Computed values

PBEsol ΔSCF on HSE06 geometries gives a Si atom (bonded to 4 O at 1.62 to 1.65 Å; 3.9 Å from the defect's centre; 2.3 Å into the amorphous SiO2 from the other interface) at interstitial H (charge +1; 5.4 Å into the amorphous SiO2 from the interface) in a stack of SiO2 on Si(001) (model 2) (remark: atoms' shifts narrowly missed their lab check; one small model of the interface; the frozen core made Si's shifts 12% too large in test molecules; includes this model's interface dipole) a binding-energy shift of the Si 2p photoemission line from its mean position in the defect-free Si interior of 4.66 eV, a Si 2p initial-state shift with respect to the average binding energy in the interior of the silicon without the defect of 2.58 eV and a Si 2p XPS shift, screening part (ref. average peak position inside defect-free silicon) of 2.08 eV. HSE06 ΔSCF gives a Si atom (bonded to 1 O at 1.62 Å, 2 N at 1.70 to 1.78 Å and 1 Cl at 2.07 Å; bonded to the added Cl; 4.1 Å into the amorphous Si4O5N2 from the interface) at a Si dangling bond (backed by two N and one O) with added Cl (charge 0; 4.2 Å into the amorphous Si4O5N2 from the interface) in a stack of Si₄O₅N₂/Si(001) (remark: atoms' shifts narrowly missed their lab check; one small model of the interface; the frozen core made Si's shifts 12% too large in test molecules; includes this model's interface dipole) a binding-energy shift of the Si 2p photoemission line from its mean position in the defect-free Si interior of 3.77 eV. HSE06 ΔSCF predicts that a Si atom (bonded to 3 O at 1.63 to 1.64 Å; 1.5 Å from the defect's centre; 4.1 Å into the amorphous SiO2 from the interface) at an O vacancy (charge 0; 4.6 Å into the amorphous SiO2 from the interface) in a stack of SiO2 on 4H-SiC(1-100) (remark: atoms' shifts narrowly missed their lab check; one small model of the interface; the frozen core made Si's shifts 12% too large in test molecules) has a ΔBE (Si 2p, same atom, with defect minus without) of -0.85 eV. HSE06 ΔSCF on r2SCAN geometries gives a defect pair of antisite silicon on the carbon sublattice and vanadium substituting for silicon in 4H-silicon carbide (4H polytype, charge +1, on the C site with 4 Si at 1.89 Å and the Si site with 4 C at 1.88 to 1.89 Å, atom: Si with 3 Si at 2.20 Å and 1 V at 2.29 Å, part of the defect) (remark: such values missed their lab check; the frozen core may make Si's shifts 10 to 20% too large) a ΔE_B(Si 2p) relative to the perfect-crystal Si site average of -2.36 eV.